Calculated properties

Formula & Symmetry & Functional & Remark & Result \\
\hline
Ti6Bi2P & P-62m, #189 & r²SCAN & metallic, and in good metals electrons carry most of the heat & bulk over shear modulus 2.31; longitudinal sound speed 4.96 km/s; transverse sound speed 2.60 km/s; mean sound speed 2.91 km/s; Debye temperature 329 K; minimum lattice thermal conductivity 0.82 W/(m K) \\
NbCrCo & Imma, #74 & r²SCAN & - & interband ε2 (0.5 eV) 78; interband ε2 (0.75 eV) 65; interband ε2 (1 eV) 53; interband ε2 (1.25 eV) 42; interband ε2 (1.5 eV) 38; interband ε2 (2 eV) 36 \\
SrLa2Pd4Ge4 & Immm, #71 & r²SCAN & - & field gradient Vzz (Sr) -1.26 ×10²¹ V/m²; field gradient's asymmetry (Sr) 0.65; quadrupole coupling size (Sr) 9.30 MHz; highest NQR line (Sr) 1.50 MHz; field gradient Vzz (La) 4.35 ×10²¹ V/m²; field gradient's asymmetry (La) 0.70 \\
VOF3 & Cm, #8 & r2SCAN+rVV10 & - & elastic constant (C11) 48.5 GPa; elastic constant (C12) 8.2 GPa; elastic constant (C13) 12.7 GPa; elastic constant (C22) 35.2 GPa; elastic constant (C23) 13.1 GPa; elastic constant (C33) 64.4 GPa \\
CaPdAgGe2 & I-4m2, #119 & r²SCAN & - & wavelength (dip in reflectance) 500 nm; reflectance (dip in reflectance) 35 % \\
Sm3Cu4Ge4 & Immm, #71 & r²SCAN & - & mean interband ε2 from 800 to 2500 nm 19 \\
YRu2RhC & P4/mmm, #123 & r²SCAN & - & states at the Fermi level per eV per atom of its element (Y 4d) 0.068; states at the Fermi level per eV per atom of its element (Ru 4d) 0.76; states at the Fermi level per eV per atom of its element (Rh 4d) 0.42; states at the Fermi level per eV per atom of its element (C 2p) 0.035 \\
spinel ZnIn2O4 & Fd-3m & r2SCAN + spin-orbit coupling & - & valence spin splitting 0.00 meV; valence spin splitting coefficient α 0.00 eV Å; conduction spin splitting 0.00 meV; conduction spin splitting coefficient α 0.00 eV Å \\